Calculated properties

r²SCAN run on Al2MgO6Si (No. 148) finished: ΔH_f = -3.08 eV/atom
HSE run on Pt3PdNi4 (P4mm) (remark: doubtful: it includes the strain energy of another functional's geometry) finished: ΔH_f = -0.23 eV/atom
BLYP run on AgCu3Bi3 (I4mm) (remark: doubtful: it includes the strain energy of another functional's geometry) finished: ΔH_f = 0.35 eV/atom
GGA-PBEsol run on AlHfPd6 (No. 65), chemically ordered, Cmmm finished: ΔH_f = -0.77 eV/atom